First-principles data

| Formula | Space group | Method | Result |
|---|---|---|---|
| AsHfNb2 | Cmcm | r2SCAN | real part of the dielectric constant at a wavelength of 633 nm 5.9; Im(ε) at 633 nm 21 |
| CaIn6Pd4 | I-42m | r2SCAN | abs. cross section per particle volume (small sphere in water, 400–700 nm) 15 μm²/μm³; abs. cross section per particle volume (small sphere in water, 700–1350 nm) 5.6 μm²/μm³ |
| InNb6Te3Se5 | P-6 | r2SCAN | product of resistivity and electron mean free path along the least favourable axis 333 ×10⁻¹⁶ Ω m² |
| CeF8K3 | Pm-3m | r2SCAN | mean K Bader volume 18.7 Å^3; mean Ce Bader volume 14.8 Å^3; mean F Bader volume 16.1 Å^3 |